PBE0-D3(BJ)//ωB97X-D3(BJ) predicts that the gas-phase dissociative ionization e⁻ + HiPr-amd → CH3CHNC(CH3)NHCH(CH3)2⁺ + CH3 + 2 e⁻ (parent molecule: N,N'-diisopropylacetamidine) has a thermochemical threshold energy at 0 K of 8.27 eV.
ωB97M-V//ωB97X-D3(BJ) gives the gas-phase dissociative electron attachment e⁻ + HfMeF → HfMe + F⁻ (remark: not checked against measurements; the spin-orbit correction may lower a closed shell slightly too much) a thermochemical threshold energy at 0 K of 3.47 eV.